{"compound": "antiperovskite La3AlN", "space_group": "Pm-3m", "system": "(110) surface", "method": "GGA-PBEsol", "work function [eV]": 2.21}
{"compound": "B2 IrAl(211)", "method": "r²SCAN", "work function [eV]": 4.88}